{"compound": "gaseous In(NMe3)⁻", "system": "triplet, in loosely held pieces, anion of: (trimethylamine)indium", "method": "ωB97X-D3(BJ)", "charge on the In atom from Hirshfeld population analysis (HPA) [e]": -0.89, "integrated spin density on the In atom (Hirshfeld partitioning)": 1.86}